DFT results

* Sr2SmSbO6 [P21/c], Mg on Sm's site, in the growth that favours it most: r2SCAN with HSE06 band edges defect formation energy of the +1 charge state for EF at the valence band edge 1.29 eV, defect formation energy of the 0 charge state for EF at the valence band edge 1.34 eV, defect formation energy of the -1 charge state for EF at the valence band edge 2.48 eV
* Ag2Al2SeS3 [C2, monoclinic], Se_S, Wyckoff 4c, x = 0.25, y = 0.27, z = 0.7, in the chemical potential limit that most favors the defect: r2SCAN with HSE06 band edges defect formation energy of the 0 charge state for EF at the valence band edge 0.02 eV